Calculations on H/Co(0001) with 28.5 H atoms nm⁻² adsorbed on the originally clean surface (0.63 nm² cell) with r²SCAN+rVV10 (remark: a lower structure may exist; from a provisional projection) yield a mean ICOHP of the intact back bonds to Co before the modification (surface Co bonded to 1 H of the added atoms) of -1.16 eV and a mean ICOHP of the intact back bonds to Co after the modification (surface Co bonded to 1 H of the added atoms) of -1.08 eV.